Computed values

With PBEsol at r2SCAN's lattice, we obtain for a Cl dopant on a C site neighboring Si on the C site in 4H-carborundum (4H polytype, charge state +1, point group Cs) (remark: the structure may be metastable in r2SCAN) an average distance between the defect Si atom and 4 neighboring Si atoms of 2.150 angstrom.